Computed values

Compound, System, Theory, Remark, Result
"a-InGaZnO₄ (low density, 4.75 g/cc)", "O atom (bonded to 2 In and 1 Zn; 3.28 Å from the defect) at an O vacancy (charge +2; the missing O was bonded to 2 In and 1 Ga; nearest metals In at 2.1 Å, In at 2.3 Å, Ga at 2.7 Å, Ga at 3.3 Å and Ga at 3.9 Å)", DFT-r2SCAN, such values missed their lab check; a learned potential made the glass, ¹⁷O C_Q 5.11 MHz; quadrupole asymmetry parameter η 0.70
amorphous ternary oxide containing indium and gallium in a mole ratio of 1 to 1, "O atom (bonded to 3 In and 1 Ga; 2.71 Å from the defect) at an O vacancy holding one H (charge -1; as H on metal; the missing O was bonded to 3 In; nearest metals In at 1.7 Å, In at 1.9 Å, In at 2.4 Å, Ga at 3.4 Å and In at 3.4 Å)", HSE06 on r²SCAN geometries, "such values missed their lab check; a learned potential made the glass; metals trap two of the electrons, and in HSE06 such forms are almost never as stable as charge +1", ¹⁷O C_Q -2.54 MHz
amorphous In-Ga-Zn-O (In:Ga:Zn = 2:1:2), "O atom (bonded to 2 In, 1 Ga and 1 Zn; 3.44 Å from the defect) at an O vacancy holding two H (charge 0; as two H on metals; the missing O was bonded to 2 In and 2 Zn; nearest metals In at 2.2 Å, In at 2.2 Å, Zn at 2.6 Å, Zn at 3.1 Å and In at 3.7 Å)", HSE06 on r²SCAN geometries, such values missed their lab check; a learned potential made the glass, ¹⁷O C_Q 1.17 MHz
amorphous In-Ga-Zn-O (In:Ga:Zn = 3:1:2), "O atom (bonded to 2 In and 1 Ga; 3.48 Å from the defect) at an O vacancy (charge 0; the missing O was bonded to 2 In and 2 Zn; nearest metals Zn at 1.7 Å, In at 2.0 Å, Zn at 2.3 Å, In at 2.5 Å and In at 3.2 Å)", DFT-r2SCAN, such values missed their lab check; a learned potential made the glass; it may ionize in a larger cell, ¹⁷O C_Q 5.51 MHz; quadrupole asymmetry parameter η 0.34
a-Ga₂O₃, "O atom (bonded to 3 Ga; 3.15 Å from the defect) at an O vacancy (charge 0; the missing O was bonded to 3 Ga; nearest metals Ga at 1.7 Å, Ga at 1.9 Å, Ga at 3.1 Å, Ga at 3.2 Å and Ga at 3.7 Å)", DFT-r2SCAN, such values missed their lab check; a learned potential made the glass; includes a lasting rearrangement of the glass, ¹⁷O C_Q 6.45 MHz; quadrupole asymmetry parameter η 0.48
amorphous In-Ga-Zn-O (In:Ga:Zn = 5:1:6), "O atom (bonded to 2 In and 2 Zn; 2.82 Å from the defect) at an O vacancy holding one H (charge +1; as H on metal; the missing O was bonded to 3 In; nearest metals In at 2.1 Å, In at 2.3 Å, In at 2.6 Å, In at 2.9 Å and In at 3.3 Å)", DFT-r2SCAN, such values missed their lab check; a learned potential made the glass, ¹⁷O C_Q -1.80 MHz; quadrupole asymmetry parameter η 0.44
amorphous In-Ga-Zn-O (In:Ga:Zn = 10:1:1), "O atom (bonded to 2 In and 1 Ga; 2.83 Å from the defect) at an O vacancy holding one H (charge +1; as H on metal; the missing O was bonded to 2 In and 1 Ga; nearest metals Ga at 2.0 Å, In at 2.4 Å, In at 2.7 Å, In at 3.1 Å and In at 3.3 Å)", LAK on r²SCAN geometries, such values missed their lab check; a learned potential made the glass, ¹⁷O C_Q 3.73 MHz
amorphous ternary oxide containing indium and zinc in a mole ratio of 1 to 3, "O atom (bonded to 2 In and 2 Zn; 2.93 Å from the defect) at an O vacancy holding two H (charge 0; as two H on metals; the missing O was bonded to 1 In and 3 Zn; nearest metals Zn at 2.1 Å, Zn at 2.1 Å, Zn at 2.3 Å, In at 2.3 Å and Zn at 3.2 Å)", HSE06 on r²SCAN geometries, such values missed their lab check; a learned potential made the glass, ¹⁷O C_Q -1.10 MHz
amorphous In-Ga-Zn oxide (In:Ga:Zn = 1:1:2), "O atom (bonded to 1 In, 1 Ga and 1 Zn; 3.81 Å from the defect) at interstitial H (charge -1; as a hydroxyl; nearest metals Zn at 2.5 Å, In at 2.6 Å, Zn at 2.6 Å, Zn at 2.9 Å and Zn at 3.0 Å)", HSE06 on r²SCAN geometries, "such values missed their lab check; a learned potential made the glass; it may ionize in a larger cell; metals trap two of the electrons, and in HSE06 such forms are almost never as stable as charge +1; includes a lasting rearrangement of the glass", ¹⁷O C_Q 5.65 MHz
amorphous In-Ga-Zn-O (In:Ga:Zn = 5:1:3), "O atom (of a hydroxyl; neighbours Zn at 2.02 Å (which has 4 O), In at 2.30 Å (5 O), In at 2.55 Å (6 O); H at 0.975 Å; 0.97 Å from the defect) at interstitial H (charge -1; as a hydroxyl; nearest metals Zn at 2.6 Å, In at 2.6 Å, Zn at 3.0 Å, In at 3.0 Å and In at 3.2 Å)", HSE06 on r²SCAN geometries, "such values missed their lab check; a learned potential made the glass; it may ionize in a larger cell; metals trap two of the electrons, and in HSE06 such forms are almost never as stable as charge +1; includes a lasting rearrangement of the glass", ¹⁷O C_Q -5.80 MHz; quadrupole asymmetry parameter η 0.39
amorphous In-Ga-Zn-O (In:Ga:Zn = 1:4:1), "O atom (bonded to 1 In and 2 Ga at 1.82 to 2.11 Å), no defects, quench #2", DFT-r2SCAN, such values missed their lab check; a learned potential made the glass, ¹⁷O C_Q 3.47 MHz; quadrupole asymmetry parameter η 0.60
amorphous In-Ga-Zn oxide (In:Ga:Zn = 1:2:1), "O atom (bonded to 2 Ga and 1 Zn; 2.41 Å from the defect) at an O vacancy holding two H (charge +2; as one H on metal and a hydroxyl; the missing O was bonded to 1 In, 2 Ga and 1 Zn; nearest metals Ga at 1.7 Å, Ga at 2.2 Å, In at 2.4 Å, Zn at 2.5 Å and Zn at 3.6 Å)", LAK on r²SCAN geometries, such values missed their lab check; a learned potential made the glass, ¹⁷O C_Q 5.45 MHz
amorphous In-Ga-Zn oxide (In:Ga:Zn = 1:1:4), "O atom (bonded to 4 Zn; to 1 In and 3 Zn without the defect; 3.55 Å from the defect) at an O vacancy holding one H (charge +1; as H on metal; the missing O was bonded to 4 Zn; nearest metals Zn at 2.0 Å, Zn at 2.0 Å, Zn at 2.0 Å, Zn at 3.0 Å and Zn at 3.4 Å)", LAK on r²SCAN geometries, such values missed their lab check; a learned potential made the glass, ¹⁷O C_Q -1.50 MHz
amorphous In-Ga-Zn-O (In:Ga:Zn = 1:3:2), "O atom (bonded to 1 In and 2 Ga; 3.85 Å from the defect) at interstitial H (charge -1; as a hydroxyl; nearest metals Zn at 2.4 Å, In at 2.7 Å, In at 2.8 Å, Ga at 2.8 Å and Ga at 3.0 Å)", LAK on r²SCAN geometries, "such values missed their lab check; a learned potential made the glass; it may ionize in a larger cell; metals trap two of the electrons, and in HSE06 such forms are almost never as stable as charge +1", ¹⁷O C_Q -3.89 MHz
amorphous In-Ga-Zn-O (In:Ga:Zn = 4:1:1), "O atom (bonded to 4 In; 2.91 Å from the defect) at interstitial H (charge -1; as a hydroxyl; nearest metals Zn at 2.2 Å, In at 2.4 Å, In at 2.6 Å, Ga at 2.7 Å and Zn at 3.2 Å)", DFT-r2SCAN, "such values missed their lab check; a learned potential made the glass; the structure isn't a minimum in HSE06; metals trap two of the electrons, and in HSE06 such forms are almost never as stable as charge +1; includes a lasting rearrangement of the glass", ¹⁷O C_Q -2.15 MHz; quadrupole asymmetry parameter η 0.39
amorphous In-Ga-Zn-O (In:Ga:Zn = 2:1:1), "O atom (bonded to 3 Ga; 2.55 Å from the defect) at interstitial H (charge -1; as a hydroxyl; nearest metals In at 2.7 Å, In at 2.8 Å, In at 2.9 Å, Ga at 2.9 Å and Ga at 2.9 Å)", HSE06 on r²SCAN geometries, "such values missed their lab check; a learned potential made the glass; metals trap two of the electrons, and in HSE06 such forms are almost never as stable as charge +1; includes a lasting rearrangement of the glass; the sign means little, as η is near 1", ¹⁷O C_Q 4.76 MHz